* tetragonal La3Nb2N6 (No. 139): r2SCAN Δa/a (%) per 1% ΔV/V 0.30, Δc/c_0 in percent at a ΔV/V_0 of 1% 0.40
* orthorhombic Al2Te2Se (No. 44): r²SCAN+rVV10 Δa/a (%) per 1% ΔV/V 0.24, percent change in lattice parameter b per 1% change in volume 0.22, Δc/c_0 in percent at a ΔV/V_0 of 1% 0.55
* CaCu5-type SrPt5: r2SCAN Δa/a (%) per 1% ΔV/V 0.41, Δc/c_0 in percent at a ΔV/V_0 of 1% 0.18
* tetragonal Ti4NbC4 (No. 87): r2SCAN Δa/a (%) per 1% ΔV/V 0.34, Δc/c_0 in percent at a ΔV/V_0 of 1% 0.31
* monoclinic PdSeO4 (No. 15): r2SCAN Δa/a (%) per 1% ΔV/V -0.40, percent change in lattice parameter b per 1% change in volume 1.70, Δc/c_0 in percent at a ΔV/V_0 of 1% -0.23
* CuZrF6 (P-1): r2SCAN Δa/a (%) per 1% ΔV/V 0.50, percent change in lattice parameter b per 1% change in volume 0.62, Δc/c_0 in percent at a ΔV/V_0 of 1% 0.06
* hexagonal BaAgSb (No. 194): r²SCAN+rVV10 Δa/a (%) per 1% ΔV/V 0.22, Δc/c_0 in percent at a ΔV/V_0 of 1% 0.57
* orthorhombic TiS3 (No. 63): r²SCAN+rVV10 Δa/a (%) per 1% ΔV/V 0.26, percent change in lattice parameter b per 1% change in volume 0.63, Δc/c_0 in percent at a ΔV/V_0 of 1% 0.12
* tetragonal ZrNiP2 (No. 129): r2SCAN Δa/a (%) per 1% ΔV/V 0.34, Δc/c_0 in percent at a ΔV/V_0 of 1% 0.31
* orthorhombic Sr3GeO (No. 62): r²SCAN+rVV10 Δa/a (%) per 1% ΔV/V 0.37, percent change in lattice parameter b per 1% change in volume 0.34, Δc/c_0 in percent at a ΔV/V_0 of 1% 0.29
* trigonal ZnMnSe2 (No. 156): r2SCAN Δa/a (%) per 1% ΔV/V 0.37, Δc/c_0 in percent at a ΔV/V_0 of 1% 0.26
* rhombohedral Cr2Se3 (R-3): r2SCAN Δa/a (%) per 1% ΔV/V 0.29, Δc/c_0 in percent at a ΔV/V_0 of 1% 0.43
* rhombohedral Ni3AuSi6 (No. 166): r2SCAN Δa/a (%) per 1% ΔV/V 0.34, Δc/c_0 in percent at a ΔV/V_0 of 1% 0.32
* rhombohedral Ba2MnB6O12 (No. 148): r²SCAN+U Δa/a (%) per 1% ΔV/V 0.16, Δc/c_0 in percent at a ΔV/V_0 of 1% 0.68
* tetragonal LaPd2Ge2 (No. 139): r2SCAN Δa/a (%) per 1% ΔV/V 0.37, Δc/c_0 in percent at a ΔV/V_0 of 1% 0.26
* CaNi4O8 (R-3m): r²SCAN+U Δa/a (%) per 1% ΔV/V 0.20, Δc/c_0 in percent at a ΔV/V_0 of 1% 0.60
* hexagonal Ba5Ru2O10 (No. 194): r2SCAN Δa/a (%) per 1% ΔV/V 0.45, Δc/c_0 in percent at a ΔV/V_0 of 1% 0.10
* rhombohedral Ti2AlC (No. 166): r2SCAN Δa/a (%) per 1% ΔV/V 0.32, Δc/c_0 in percent at a ΔV/V_0 of 1% 0.37
* KNaReH9 (Pnma): r2SCAN Δa/a (%) per 1% ΔV/V 0.31, percent change in lattice parameter b per 1% change in volume 0.35, Δc/c_0 in percent at a ΔV/V_0 of 1% 0.34
* orthorhombic NiMn2O4 (No. 74): r²SCAN+U Δa/a (%) per 1% ΔV/V 0.32, percent change in lattice parameter b per 1% change in volume 0.36, Δc/c_0 in percent at a ΔV/V_0 of 1% 0.32
* monoclinic GaRuO4 (No. 14): r2SCAN Δa/a (%) per 1% ΔV/V 0.31, percent change in lattice parameter b per 1% change in volume 0.48, Δc/c_0 in percent at a ΔV/V_0 of 1% 0.25
* trigonal Li2SiF6 (No. 150): r2SCAN Δa/a (%) per 1% ΔV/V 0.27, Δc/c_0 in percent at a ΔV/V_0 of 1% 0.45
* chalcopyrite CdSnP2 (No. 122): r²SCAN+rVV10 Δa/a (%) per 1% ΔV/V 0.33, Δc/c_0 in percent at a ΔV/V_0 of 1% 0.33
* Zr6CoAs2 (P-62m): r2SCAN Δa/a (%) per 1% ΔV/V 0.32, Δc/c_0 in percent at a ΔV/V_0 of 1% 0.36